First-principles data

MoF6 adsorbed on a full inhibitor layer of trimethoxy(propyl)silane (bound by Si(nPr)(OMe)3 → SiC5H13O2* + CH2O* + ½ H2; 2.0 per nm²) on bare Mo(110) (1.54 nm² cell) was studied in transition-state theory on r2SCAN+rVV10 (remark: not checked against measurements; it binds more strongly between the inhibitors; the adsorbed precursor is ionized, so this holds only at about one per cell; with estimated vibrations), where its Arrhenius activation energy of molecular desorption at 400 °C equals 1.98 eV, its log10(ν_des / s⁻¹) for desorption of the intact molecule at 400 °C equals 15.3, its decadic logarithm of the molecular desorption rate constant in s⁻¹ at 250 °C equals -3.8, its decadic logarithm of the molecular desorption rate constant in s⁻¹ at 400 °C equals 0.5 and its decadic logarithm of the molecular desorption rate constant in s⁻¹ at 550 °C equals 3.2.
Within transition-state theory on rev-vdW-DF2//r2SCAN+rVV10, bis(ethylcyclopentadienyl)ruthenium adsorbed on a full inhibitor layer of diethyl sulfide (bound by Et2S → C2H5S* + C2H5*; 2.2 per nm²) on clean TiN(100) surface (A = 1.78 nm² per cell) (remark: not checked against measurements; with estimated vibrations) is found to have an Arrhenius activation energy of molecular desorption at 250 °C of 0.68 eV, a decadic logarithm of the molecular desorption rate constant in s⁻¹ at 150 °C of 10.1, a decadic logarithm of the molecular desorption rate constant in s⁻¹ at 250 °C of 11.7 and a decadic logarithm of the molecular desorption rate constant in s⁻¹ at 350 °C of 12.7.